DFT results

According to r2SCAN+rVV10, the reaction C(CH3)3* → H* + CH2C(CH3)2(g) (β-hydride elimination; the group's β H atom goes to the Ga atom that bore the alkyl) at two bonded surface atoms (Ga-C(CH3)3 and bare As) on otherwise bare GaAs(110) (1.35 nm² cell) (remark: the saddle covers only a later part of the step; the surface rearranged as it relaxed) has a d(H–Ga) at the TS (bond formed) of 1.62 Å, a TS bond length of the C–H bond that is cleaved of 1.99 Å, a TS bond length of the shorter of the two Ga–C bonds that are cleaved of 3.48 Å, a transition-state interatomic distance of the Ga–C bond broken in the reaction, larger of two values of 4.10 Å and a lower bound on ν‡ (imaginary mode, absolute value) of 248 cm^-1.